Crystal & System & Method & Remark & Shortest bond from adsorbate O to surface Sr [Å] & Largest change in O-O bond length on adsorption [Å] \\
\hline
O3 adsorbed on hydroxylated tetragonal SrTiO3(001), SrO-ended, with 3.3 OH that bridge two Sr and 3.3 lattice OH per nm² & coverage 0.83 per nm², intact & r2SCAN+rVV10 & the gap nearly closes, so it's sensitive to the cell and method; the real surface's reconstruction is left out; the surface is metastable, as it has a lower form; at best metastable, as a reacted form is lower in r2SCAN+rVV10 & 2.65 & 0.068 \\